Relaxed structures from a DFT study of Ag on Mg's site in MgZn3Se4 (P-43m)

They can include metastable forms and reference structures, such as a clean host or a free molecule. Learned potentials proposed many of the starting structures, and made any amorphous part.

A periodic cell (AgMg5Se24Zn18, charge +2, net moment 1 μB), relaxed in DD-RSH-CAM:
48
Lattice="-5.7376 -5.7376 5.7376 -5.7376 5.7376 5.7376 -5.7376 0 -11.4751" pbc="T T T"
Se -7.213 1.486 -7.175
Zn -8.581 -2.861 -5.786
Mg -5.756 0.008 -5.701
Zn -8.565 2.902 -5.667
Se -10 -4.303 -4.281
Se -12.908 -1.465 -4.303
Se -7.226 -1.482 -4.288
Se -10.003 1.49 -4.287
Zn -11.521 -2.867 -2.861
Zn -2.909 -0.074 -2.922
Zn -8.605 0.003 -2.881
Zn -11.369 2.883 -2.836
Zn -5.727 2.858 -2.848
Se -7.206 -4.266 -1.48
Se -10.006 -1.493 -1.499
Se -15.674 -1.43 -1.534
Se -4.324 -1.439 -1.475
Se -12.909 1.485 -1.492
Se -7.21 1.459 -1.471
Se -10.012 4.309 -1.426
Zn -8.606 -2.874 -0.004
Mg -11.427 0.004 -0.026
Mg -5.777 0.007 0.017
Zn -8.602 2.852 -0.004
Se -7.189 4.307 1.417
Se -10.003 -4.265 1.474
Se -7.203 -1.488 1.48
Se -12.882 -1.438 1.462
Se -9.998 1.46 1.462
Se -4.302 1.485 1.482
Se -1.604 -1.514 1.593
Zn -5.696 -2.862 2.841
Zn -11.482 2.855 2.84
Zn -5.81 2.901 2.832
Zn -14.29 -0.072 2.904
Zn -8.6 0.003 2.87
Zn -2.964 0.086 2.964
Se -7.201 -4.301 4.26
Se -9.972 -1.486 4.281
Se -4.305 -1.474 4.3
Se -7.192 1.489 4.267
Zn -8.648 2.881 5.631
Mg -11.452 0.005 5.689
Mg -5.736 0.044 5.735
Zn -8.617 -2.867 5.789
Ag -5.762 5.601 5.763
Se -9.993 1.483 7.17
Zn -8.52 0.067 8.518

A periodic cell (AgMg5Se24Zn18, charge +2, net moment 3 μB), relaxed in DD-RSH-CAM:
48
Lattice="-5.7376 -5.7376 5.7376 -5.7376 5.7376 5.7376 -5.7376 0 -11.4751" pbc="T T T"
Zn -8.642 0.062 -8.567
Se -7.206 1.478 -7.179
Zn -8.574 -2.84 -5.798
Mg -5.742 0.007 -5.709
Zn -8.573 2.859 -5.653
Se -7.214 -1.475 -4.285
Se -12.941 -1.448 -4.27
Se -10.005 1.449 -4.271
Se -9.979 -4.243 -4.245
Zn -2.907 -0.065 -2.909
Zn -8.59 -0.008 -2.865
Zn -5.729 2.854 -2.852
Zn -11.525 -2.838 -2.84
Zn -11.387 2.857 -2.84
Se -7.203 -4.269 -1.488
Se -15.708 -1.496 -1.502
Se -9.999 -1.483 -1.478
Se -4.31 -1.45 -1.467
Se -12.919 1.475 -1.478
Se -7.202 1.461 -1.463
Se -10.018 4.299 -1.442
Zn -8.601 -2.883 -0.007
Mg -11.441 0.001 -0.016
Mg -5.765 0.003 0.008
Ag -0.011 -0.007 0.01
Zn -8.602 2.861 -0.007
Se -7.19 4.299 1.432
Se -10.002 -4.269 1.471
Se -12.897 -1.452 1.458
Se -7.204 -1.485 1.469
Se -1.513 -1.504 1.506
Se -10 1.462 1.452
Se -4.294 1.476 1.477
Zn -5.686 -2.841 2.834
Zn -11.475 2.858 2.838
Zn -5.824 2.86 2.836
Zn -14.3 -0.067 2.897
Zn -8.612 -0.009 2.853
Se -7.234 -4.243 4.242
Se -9.991 -1.476 4.272
Se -4.278 -1.454 4.271
Se -7.205 1.449 4.267
Zn -8.64 2.856 5.647
Mg -11.465 0.004 5.696
Mg -5.739 0.017 5.739
Zn -8.637 -2.838 5.792
Se -10.008 1.476 7.176
Zn -8.574 0.072 8.568
